First-principles data

Compound  System  Functional  Remark  Result
interstitially incorporated La in amorphous Al$_{2}$SiO$_{5}$  +1 charge state, Fermi level at the middle of the gap, averaged over supercells using the most stable site in each  DD-PBE0 on r²SCAN geometries  not checked against measurements; a learned potential made the glass  solution energy (against a free La atom) -6.09 eV
cubic diindium trioxide  nearest-neighbor $\mathrm{Ga_{In}}$–$\mathrm{V_{In}}$ pair, charge 0, spin 1/2, on the In site with 6 O at a mean 2.19 Å and the In site with 6 O at a mean 2.19 Å, about C1 symmetry, nucleus: Ga with 5 O at 1.88 to 2.12 Å, part of the defect, 3.3 Å from the atom with the most spin  r²SCAN on HSE06 geometries  the isotropic part lacks core polarization; in a test radical the isotropic part was over 25% off the all-electron value  isotropic ⁶⁹Ga hyperfine coupling a -2.45 MHz; axial ⁶⁹Ga hyperfine coupling b (A∥ = a + 2b) 0.26 MHz